Compound	Symmetry	Case	Method	Remark	Result
1T-HfS2	P-3m1	Mn interstitial (Mn_{i}), Δμ_i = 0 for all elements, relative to the elemental phases	r²SCAN+rVV10 with HSE06 band edges	a lower state may be missing; not checked against measurements	formation energy with the Fermi level at midgap -1.71 eV; preferred defect charge q with the electron chemical potential at mid-gap 2 e
ordered In0.5Al0.5P	P-4m2	Sb-for-Al substitution (SbAl), Δμ_i = 0 for all elements, relative to the elemental phases	DFT-HSE06	not checked against measurements	formation energy with the Fermi level at midgap 3.18 eV; preferred defect charge q with the electron chemical potential at mid-gap 1 e; formation energy at the VBM for charge state +2 1.09 eV; formation energy at the VBM for charge state +1 2.05 eV; formation energy at the VBM for charge state 0 3.32 eV; formation energy at the VBM for charge state -1 5.43 eV
ordered Ga0.75Al0.25P	P-43m	Fe-for-Al substitution (FeAl), ordered alloy, chemical potentials referenced to the elemental phases	rev-vdW-DF2 with HSE06 band edges	not checked against measurements	formation energy with the Fermi level at midgap 2.17 eV; preferred defect charge q with the electron chemical potential at mid-gap -1 e
orthorhombic Sb2Se3	Pnma	Li on Sb's site, on the 4c site with 6 Se neighbours at a mean 2.95 Å, with the pure elements as reservoirs	rev-vdW-DF2 with HSE06 band edges	not checked against measurements	formation energy with the Fermi level at midgap -1.08 eV; preferred defect charge q with the electron chemical potential at mid-gap -2 e
ordered inverse spinel Zn2SnO4	P4122	W-for-Sn substitution (WSn), Δμ_i = 0 for all elements, relative to the elemental phases	DFT-HSE06	a hybrid suits this metal reservoir poorly; not checked against measurements	formation energy with the Fermi level at midgap -2.43 eV; preferred defect charge q with the electron chemical potential at mid-gap 2 e; formation energy at the VBM for charge state +2 -5.74 eV; formation energy at the VBM for charge state +1 -3.06 eV
ordered Ga0.875Al0.125As	F-43m	Zn-for-Al substitution (ZnAl), ordered alloy, chemical potentials referenced to the elemental phases	r²SCAN with HSE06 band edges	not checked against measurements	formation energy with the Fermi level at midgap 0.65 eV; preferred defect charge q with the electron chemical potential at mid-gap -1 e
WO3	P21/c	Cd-for-W substitution (CdW), Δμ_i = 0 for all elements, relative to the elemental phases	r²SCAN with HSE06 band edges	not checked against measurements	formation energy with the Fermi level at midgap 10.27 eV; preferred defect charge q with the electron chemical potential at mid-gap 0.00 e
ordered AlSb0.5As0.5	P-4m2	Cr interstitial (Cr_{i}), ordered alloy, chemical potentials referenced to the elemental phases	r²SCAN+rVV10 with HSE06 band edges	a lower state may be missing; not checked against measurements	formation energy with the Fermi level at midgap 1.41 eV; preferred defect charge q with the electron chemical potential at mid-gap 1 e
ordered GeSe0.25S0.75	P-1	Ba-for-Ge substitution (BaGe), chemically ordered alloy, 2i position bonded to 3 sulfur atoms at 2.44 Å on average, referenced to the pure elemental phases	DFT-HSE06	not checked against measurements	formation energy with the Fermi level at midgap -3.70 eV; preferred defect charge q with the electron chemical potential at mid-gap 0.00 e; formation energy at the VBM for charge state 0 -3.70 eV
GaAl3P4	P-43m	interstitial Na, an ordered alloy, with the pure elements as reservoirs	rev-vdW-DF2 with HSE06 band edges	a lower state may be missing; not checked against measurements	formation energy with the Fermi level at midgap 1.20 eV; preferred defect charge q with the electron chemical potential at mid-gap 1 e
ordered Mg0.75Cd0.25Te	P-43m	C-for-Cd substitution (CCd), ordered alloy, chemical potentials referenced to the elemental phases	DFT-HSE06	not checked against measurements	formation energy with the Fermi level at midgap 6.46 eV; preferred defect charge q with the electron chemical potential at mid-gap 0.00 e; formation energy at the VBM for charge state +2 4.81 eV; formation energy at the VBM for charge state +1 5.44 eV; formation energy at the VBM for charge state 0 6.46 eV; formation energy at the VBM for charge state -1 8.60 eV
Dy2O3	Ia-3	Fe interstitial (Fe_{i}), Δμ_i = 0 for all elements, relative to the elemental phases	rev-vdW-DF2 with HSE06 band edges	a lower state may be missing; the guest's 4f shell is frozen; not checked against measurements	formation energy with the Fermi level at midgap 2.80 eV; preferred defect charge q with the electron chemical potential at mid-gap 1 e
alpha-As2Te3	C2/m	Bi on As's site, on the 4i site with 3 Te neighbours at a mean 2.67 Å, with the pure elements as reservoirs	DFT-HSE06	not checked against measurements	formation energy with the Fermi level at midgap -0.52 eV; preferred defect charge q with the electron chemical potential at mid-gap 0.00 e; formation energy at the VBM for charge state 0 -0.52 eV
rhombohedral LaAlO3	R-3c	Y-for-Al substitution (YAl), Δμ_i = 0 for all elements, relative to the elemental phases	r²SCAN with HSE06 band edges	not checked against measurements	formation energy with the Fermi level at midgap 1.85 eV; preferred defect charge q with the electron chemical potential at mid-gap 0.00 e
Aurivillius-phase SrBi2Ta2O9	Cmc21	Gd on Sr's site, with the pure elements as reservoirs	r²SCAN with HSE06 band edges	the guest's 4f shell is frozen; not checked against measurements	formation energy with the Fermi level at midgap -2.12 eV; preferred defect charge q with the electron chemical potential at mid-gap 1 e
tetragonal MgF2	-	C-for-Mg substitution (CMg), Δμ_i = 0 for all elements, relative to the elemental phases	rev-vdW-DF2 with HSE06 band edges	not checked against measurements	formation energy with the Fermi level at midgap 12.61 eV; preferred defect charge q with the electron chemical potential at mid-gap 0.00 e
α-GeSe	Pnma	vanadium (V, which isn't a vacancy) on Ge's site, with the pure elements as reservoirs	DFT-HSE06	a hybrid suits this metal reservoir poorly; not checked against measurements	formation energy with the Fermi level at midgap -1.49 eV; preferred defect charge q with the electron chemical potential at mid-gap 0.00 e; formation energy at the VBM for charge state 0 -1.49 eV
Bi3SbTe6	R-3m	F-for-Te substitution (FTe), ordered compound, not a random alloy, Wyckoff site 3a, 6 × Bi at d_avg = 3.26 Å, Δμ_i = 0 for every element i (relative to the pure element)	DFT-HSE06	not checked against measurements	formation energy with the Fermi level at midgap -1.94 eV; preferred defect charge q with the electron chemical potential at mid-gap 1 e; formation energy at the VBM for charge state +1 -2.30 eV; formation energy at the VBM for charge state -1 -1.06 eV
cubic SrTiO3	Pm-3m	Ba-for-Sr substitution (BaSr), Δμ_i = 0 for all elements, relative to the elemental phases	rev-vdW-DF2 with HSE06 band edges	not checked against measurements	formation energy with the Fermi level at midgap 0.25 eV; preferred defect charge q with the electron chemical potential at mid-gap 0.00 e
zircon-type ZrSiO4	-	Li-for-Si substitution (LiSi), Δμ_i = 0 for all elements, relative to the elemental phases	DFT-HSE06	not checked against measurements	formation energy with the Fermi level at midgap 6.20 eV; preferred defect charge q with the electron chemical potential at mid-gap -3 e; formation energy at the VBM for charge state +2 6.08 eV; formation energy at the VBM for charge state +1 7.45 eV; formation energy at the VBM for charge state 0 9.25 eV; formation energy at the VBM for charge state -3 15.89 eV
ordered AlSb0.125As0.875	F-43m	B-for-Sb substitution (BSb), ordered alloy, chemical potentials referenced to the elemental phases	r²SCAN with HSE06 band edges	not checked against measurements	formation energy with the Fermi level at midgap 2.24 eV; preferred defect charge q with the electron chemical potential at mid-gap -2 e
hafnon (HfSiO4)	-	Pb-for-Hf substitution (PbHf), Δμ_i = 0 for all elements, relative to the elemental phases	DFT-HSE06	a hybrid suits this metal reservoir poorly; not checked against measurements	formation energy with the Fermi level at midgap 9.66 eV; preferred defect charge q with the electron chemical potential at mid-gap 0.00 e; formation energy at the VBM for charge state 0 9.66 eV; formation energy at the VBM for charge state -1 13.31 eV; formation energy at the VBM for charge state -2 17.04 eV
ordered PbZr0.5Ti0.5O3	R3m	Ir-for-Pb substitution (IrPb), Wyckoff site 3a, coordination number 9 with O ligands, mean distance 2.77 Å, optimal growth conditions for this dopant, elemental-referenced chemical potentials 0 eV (Ir) and -0.98 eV (Pb)	r²SCAN with HSE06 band edges	a lower state may be missing; not checked against measurements	formation energy with the Fermi level at midgap 2.51 eV
B-Nb2O5	C2/c	interstitial Cr, with the pure elements as reservoirs	r²SCAN with HSE06 band edges	a lower state may be missing; not checked against measurements	formation energy with the Fermi level at midgap -4.93 eV; preferred defect charge q with the electron chemical potential at mid-gap 3 e
ceria (CeO2)	-	Be-for-Ce substitution (BeCe), Δμ_i = 0 for all elements, relative to the elemental phases	r²SCAN with HSE06 band edges	not checked against measurements	formation energy with the Fermi level at midgap 8.72 eV; preferred defect charge q with the electron chemical potential at mid-gap -2 e
rhombohedral Bi2Se3	R-3m	Rh-for-Bi substitution (RhBi), Δμ_i = 0 for all elements, relative to the elemental phases	r²SCAN+rVV10 with HSE06 band edges	not checked against measurements	formation energy with the Fermi level at midgap 0.75 eV; preferred defect charge q with the electron chemical potential at mid-gap 0.00 e
ordered Mg0.5Zn0.5O	Pmc21	Co-for-Zn substitution (CoZn), ordered alloy, chemical potentials referenced to the elemental phases	r²SCAN with HSE06 band edges	not checked against measurements	formation energy with the Fermi level at midgap 1.11 eV; preferred defect charge q with the electron chemical potential at mid-gap 0.00 e
rhombohedral BaTiO3	-	Rh-for-Ba substitution (RhBa), Δμ_i = 0 for all elements, relative to the elemental phases	DFT-HSE06	a hybrid suits this metal reservoir poorly; not checked against measurements	formation energy with the Fermi level at midgap 6.79 eV; preferred defect charge q with the electron chemical potential at mid-gap 1 e; formation energy at the VBM for charge state +3 3.33 eV; formation energy at the VBM for charge state +2 3.79 eV; formation energy at the VBM for charge state +1 4.71 eV; formation energy at the VBM for charge state 0 7.09 eV
ordered AlSb0.75As0.25	P-43m	Rh-for-Al substitution (RhAl), ordered alloy, chemical potentials referenced to the elemental phases	DFT-HSE06	a lower state may be missing; a hybrid suits this metal reservoir poorly; not checked against measurements	formation energy with the Fermi level at midgap 1.41 eV; preferred defect charge q with the electron chemical potential at mid-gap 0.00 e; formation energy at the VBM for charge state +1 1.09 eV; formation energy at the VBM for charge state 0 1.41 eV
ordered Ga0.5Al0.5Sb	P-4m2	Na-for-Al substitution (NaAl), ordered alloy, chemical potentials referenced to the elemental phases	rev-vdW-DF2 with HSE06 band edges	not checked against measurements	formation energy with the Fermi level at midgap 1.83 eV; preferred defect charge q with the electron chemical potential at mid-gap -2 e
trigonal Te	P3121	Ag interstitial (Ag_{i}), Δμ_i = 0 for all elements, relative to the elemental phases	r²SCAN+rVV10 with HSE06 band edges	an unsure finite-size correction; a lower state may be missing; not checked against measurements	formation energy with the Fermi level at midgap 0.78 eV; preferred defect charge q with the electron chemical potential at mid-gap 1 e
Si2CN4	Aea2	Fe interstitial (Fe_{i}), Δμ_i = 0 for all elements, relative to the elemental phases	DFT-HSE06	a lower state may be missing; a hybrid suits this metal reservoir poorly; not checked against measurements	formation energy with the Fermi level at midgap 2.25 eV; preferred defect charge q with the electron chemical potential at mid-gap 1 e; formation energy at the VBM for charge state +2 -2.91 eV; formation energy at the VBM for charge state +1 -0.64 eV; formation energy at the VBM for charge state 0 2.70 eV; formation energy at the VBM for charge state -1 6.48 eV